Q: What does r2SCAN give for MgNiRh2B [P4/mmm]?
A: The local magnetic moment on Ni is 0.50 μB, the local magnetic moment on Rh is 0.22 μB and the local magnetic moment on B is -0.03 μB.